1. OH-terminated amorphous SiO2 (4.1 OH/nm²), reaction O-H* + O-ZrCl3* → (O)2ZrCl2* + HCl (later ligand exchange; following O-H* + ZrCl4 → O-ZrCl3* + HCl; the grafted Zr is bonded to one O and one OH of the surface), lateral cell area of 1.45 nm²: RPBE//r2SCAN+rVV10 (remark: not checked against measurements; one patch of a glass that a learned potential made) reaction energy to the separated products 0.13 eV, ΔE_rxn (adsorbed products, before desorption) 0.32 eV, desorption energy E_des (gaseous product) -0.19 eV
2. amorphous 4:1:1 indium-gallium-zinc oxide, O atom (bonded to 2 In and 1 Ga; 3.75 Å from the defect) at interstitial H (charge +1; as a hydroxyl; nearest metals In at 2.6 Å, Zn at 2.6 Å, In at 2.7 Å, In at 2.8 Å and Ga at 3.2 Å): DFT-r2SCAN (remark: such values missed their lab check; a learned potential made the glass) ¹⁷O quadrupole coupling constant (C_Q) 5.96 MHz, quadrupolar asymmetry parameter η_Q 0.22
3. zircon-type hafnium silicate, diffusion of interstitial Sn, path: the lowest for long-range travel along one line, charge +4: DFT-PBEsol (remark: not checked against measurements) activation barrier for hopping 1.18 eV
4. magnesium- and tantalum-codoped wurtzite AlN, with 25% and 12.5% of cation sites occupied, respectively, single-domain (0001) epitaxial film, 0% biaxial strain, alloy modeled by one Al30Mg12Ta6N48 SQS: DFT (LDA) (remark: the same calculation in r2SCAN+rVV10 missed its lab check) clamped-film piezoelectric coefficient d33,f along the film normal 10.72 pm/V
5. the aqueous cleavage of the Si-O bond of Si(OSiH3)F2-OSiH3 (a cluster model of SiO2) by water, 3 further explicit waters, in pure water, associative path: ωB97M-V/SMD//B3LYP-D4 (remark: this method missed its lab check) Gibbs free energy of the reactant complex relative to the separated reactants at 25 °C 23.1 kJ mol⁻¹, G(TS1) − G(separated reactants) for Si–O formation at 25 °C 38.6 kJ mol⁻¹, ΔG of the first intermediate (adduct) vs. separated reactants at 25 °C 25.6 kJ mol⁻¹, Gibbs energy ΔG of the 2nd intermediate (addition complex) relative to the infinitely separated reactants at 25 °C 34.2 kJ mol⁻¹, Gibbs free energy change at 25 °C from the isolated reactants to the third transition state (transfer of hydrogen) 42.6 kJ mol⁻¹, Gibbs free energy of the third intermediate (adduct) relative to the separated reactants at 25 °C 41.1 kJ mol⁻¹
6. gas-phase reaction Ti(NCO)(NMe2)3 → Ti(NMe2)3 + NCO: ωB97M(2)//PBE0-D3(BJ) (remark: not checked against measurements) bond dissociation energy at 298 K (as an enthalpy) 495.7 kJ mol⁻¹
7. bare wurtzite ZnO(10-10), ordered monolayer of the phosphonic acid C12H27O3P (R-PO(OH)2 → RPO3H* + H*, R = dodecyl, H* on a surface anion): rev-vdW-DF2 (remark: not checked against measurements; a small difference, which magnifies errors; at one density or more, protons moved, so the layer isn't quite the equation's product) reaction energy ΔE_r per molecule inserted into the monolayer (from 2.39 to 2.98 molecules/nm², negative if downhill) -3.5 eV
8. amorphous InGaZnO4 quenched at 3 K/ps, O atom (bonded to 2 In, 1 Ga and 1 Zn; 3.63 Å from the defect) at an O vacancy (charge 0; the missing O was bonded to 1 In, 1 Ga and 2 Zn; nearest metals In at 1.5 Å, Ga at 1.8 Å, Zn at 2.2 Å, Zn at 2.7 Å and Ga at 3.5 Å): DFT-r2SCAN (remark: not checked against measurements; a learned potential made the glass; includes a lasting rearrangement of the glass; with the core hole its sign may differ) initial-state O 1s binding energy relative to the average for oxygen in the defect-free film -0.23 eV, initial-state O 1s core-level shift (CLS) from the same atom's binding energy in the pristine structure -0.01 eV
9. aluminum nitride, substitutional Ag on the Al site, ground-state structure at each charge state q: DD-r2SCAN (remark: not checked against measurements) defect relaxation volume in charge state -1 at E_F = E_VBM 9.7 Å³, relaxation volume for q = -1, E_F at the CBM 2.7 Å³, rate of change of the formation energy with equibiaxial tensile strain in (001), charge -1, Fermi level at the top of the valence band -353 meV/%, strain derivative of the defect formation energy under uniaxial tension along [100], charge state -1, Fermi level at the VBM -126 meV/%
10. gaseous Rh(SiH3)(CO), name: carbonyl(silyl)rhodium: ωB97X-D3(BJ) Hirshfeld charge q(Rh) 0.17 e, Hirshfeld (stockholder) charge q on the silyl ligand -0.07 e, q_Hirshfeld(CO) -0.10 e
11. a-HfO2 with a surface OH coverage of 6.7 per nm², reaction O-H* + Hf(OtBu)4 → O-Hf(OtBu)3* + tBuOH (Hf(OtBu)4 = tetrakis(tert-butoxo)hafnium) at a full inhibitor layer of acetylacetone (enol) (bound by Hacac + OH* → C5H7O2* + H2O; 3.3 per nm²), slab cell with a surface area of 1.19 nm²: optB88-vdW//r2SCAN+rVV10 (remark: not checked against measurements; from a constrained structure, not a true saddle; one patch of a glass that a learned potential made) transition-state energy relative to the separated reactants 3.00 eV, ΔE_TS = E_TS(with inhibitor) − E_TS(without inhibitor), best site on each surface 5.05 eV
12. gas-phase dissociative electron attachment e⁻ + MoCpMe(CO) → MoCp(CO) + CH3⁻: PBE0-D3(BJ)//ωB97X-D3(BJ) (remark: not checked against measurements; a ground state's spin is unsure) thermodynamic energy threshold E_thr at 0 K 2.46 eV
13. an O vacancy with added F near the interface of amorphous Al2O3 on amorphous InGaZnO4, 1.5 Å into the amorphous InGaZnO4 from interface 1: DFT-HSE06 (remark: one site in one model; the carrier is trapped on other atoms nearby; not checked against measurements) binding energy of F relative to a free F atom (positive if bound), charge state +1 before and after binding 5.74 eV
14. breakdown of CoH(PF3)4 already adsorbed on Co/Si-terminated CoSi(100) into CoH(PF3)3* and PF3*: harmonic transition-state theory on r2SCAN+rVV10//rev-vdW-DF2 (remark: the same calculation in rev-vdW-DF2 missed its lab check on barriers; only an estimate, as no saddle converged; the slab's lower magnetic state isn't used) log10 k_fwd (s⁻¹) at 200 °C 6.6, log10 k_fwd (s⁻¹) at 300 °C 7.5, log10 k_fwd (s⁻¹) at 400 °C 8.0, log₁₀ of the surface reaction probability per collision from the gas phase at 300 °C -2.9
15. the gas-phase reaction InMe2(OtBu) → InMe(OtBu) + Me: PBE0-D3(BJ) r(In-C), leaving ligand, reactant geometry 2.148 Å, total Wiberg-Mayer bond index to the leaving ligand 0.84, compliance-based force constant of the bond that breaks 191 N/m, QTAIM charge of the leaving ligand in the reactant -0.36 e, electronic bond dissociation energy without fragment relaxation 296 kJ mol⁻¹
16. reaction N2H4* + O* → NH2NH* + OH* on the W(110) surface: rev-vdW-DF2 (remark: not checked against measurements) reaction energy relative to isolated adsorbed species, without coadsorbate interactions -0.05 eV